Simulation summary

CuAlTe2, sheet, +6% uniaxial strain in its plane, at right angles to a shortest lattice vector; PW91 (remark: doubtful); σ2D (uniaxial, tensile positive) 2.691 N/m
GeSe, ultrathin sheet, uniaxial strain of -1.6% in the sheet plane, transverse to the shortest primitive vector; optB88-vdW; σ2D (uniaxial, tensile positive) -0.581 N/m
HfZrSn₂Se₈, ultrathin sheet, uniaxial strain of -1.2% parallel to the shortest primitive vector; PBEsol; σ2D (uniaxial, tensile positive) -0.634 N/m
SnO, ultrathin sheet, uniaxial strain of +4.8% parallel to the shortest primitive vector; LDA (remark: doubtful); σ2D (uniaxial, tensile positive) -0.166 N/m